Computed values

Cd interstitial in a-SiO2, charge +1, Fermi level at mid-gap, mean over cells' lowest sites by PBEsol on r2SCAN geometries (remark: not checked against measurements; a learned potential made the glass) -> solution energy with bulk cadmium as the reference state 1.98 eV, solution energy relative to a free Cd atom 0.78 eV